According to HSE06, a tellurium atom occupying a sulfur lattice site (TeS) (next to 3 Cd and 3 Pb) in Pb₂CdS₃ (P3̄m1, no. 164) (site fraction 1/27) (remark: doubtful: it includes the strain energy of another functional's geometry) has a substitution energy of 0.55 eV. According to PET-MAD-S 1.6 (machine-learned potential), a silver atom occupying a copper lattice site (AgCu) (site 1 of 2) in Sr₂Cu₃O₅ (Cmmm, no. 65) (site fraction 1/12) has a substitution energy of 1.03 eV. According to PBEsol, Cd substituting for Ca in Ca2WO5 (C2) (1 in 8) has a substitution energy of 4.57 eV. At the PBEsol level, Fe substituting for Ge in Mn2Ge (P63/mmc) (1 in 12) shows a substitution energy of 1.01 eV. According to r2SCAN, an osmium atom occupying a ruthenium lattice site (OsRu) (site 1 of 3) in Ca₂Ru₃CoGe₄ (P4̄m2, no. 115) (site fraction 1/9) has a substitution energy of 0.62 eV. According to PBEsol, an iodine atom occupying a tellurium lattice site (ITe) (5-fold site) in La₄Te₇ (Cmm2, no. 35) (site fraction 1/21) (remark: doubtful) has a substitution energy of -0.08 eV. At the r2SCAN level, a scandium atom occupying a zinc lattice site (ScZn) in wurtzite ZnSe (site fraction 1/24) (remark: doubtful) shows a substitution energy of -0.55 eV. According to PBEsol, Hf substituting for V in VIr3 (Pm-3m) (1 in 8) has a substitution energy of -1.08 eV.